Simulation summary

When rhombohedral GaAlB<sub>3</sub>N<sub>5</sub> [R3m] (at 20 GPa) is calculated with HSE06+BSE, the exciton binding energy (lowest direct state) is 0.540 eV, the first bright exciton energy E<sub>X</sub> is 4.141 eV and the 589 nm refractive index with excitonic contributions included is 2.166.
We ran PBEsol on trigonal CaV<sub>2</sub>PdO<sub>8</sub> [P-3] and found that its lowest ω<sub>opt</sub>(Γ) (< 0 if imaginary) is -47.14 1/cm, its one-third of the trace of the high-frequency dielectric tensor is 5.985 and its n<sub>∞</sub> (orientational average) is 2.446.
We ran r2SCAN on TaNbSi3C5 [P3m1] and found that its ΔH<sub>f</sub> is 0.0 eV atom⁻¹.
We ran HISS on cubic MoRuNiAl [F-43m] and found that its magnetic moment per atom is 0.8 μ_B/atom.
When rhombohedral ScAuTe<sub>2</sub> [R-3m] is calculated with HSE06, the ΔH<sub>f</sub> is -0.9 eV atom⁻¹.
When orthorhombic Eu<sub>2</sub>NiPdZn<sub>2</sub>Al<sub>4</sub> [Amm2] is calculated with r2SCAN, the B<sub>0</sub> is 77 GPa.
When Lu [P63/mmc] (+2% biaxial strain in the (11-20) plane) is calculated with r2SCAN, the density of states N(E) averaged over approximately E<sub>F</sub> ± 0.2 eV is 1.728 states/eV per atom, the mean carrier speed at the Fermi energy is 2.878 10⁵ m/s, the Drude plasma energy ħω_p averaged over directions is 3.959 eV, the (ρλ)_avg over directions is 10.24 10⁻¹⁶ Ω m², the strain energy E<sub>s</sub> is 7.537 meV/atom and the average in-plane stress (tensile positive) is 1.849 GPa.
We ran r2SCAN on orthorhombic BaLaAgS<sub>3</sub> [Cmcm] (-1.5% uniaxial strain along [001]) and found that its average volume per atom is 26 Å³ per atom.
We ran LDA on BaPt2Zn3 [P6/mmm] and found that its density of states N(E) averaged over approximately E<sub>F</sub> ± 0.2 eV is 0.361 states/eV per atom.
When rhombohedral La<sub>2</sub>PdTe [R-3m] is calculated with HSE06, the lowest ω<sub>opt</sub>(Γ) (< 0 if imaginary) is 61.06 1/cm.
We ran SCAN+rVV10 on BeS [P-3m1] and found that its average volume per atom is 16 Å³ per atom.
When tetragonal LaNiPdAs<sub>2</sub> [I-4m2] is calculated with HSE06 (remark: without LO-TO splitting), the ω<sub>max</sub>(Γ) is 231 1/cm.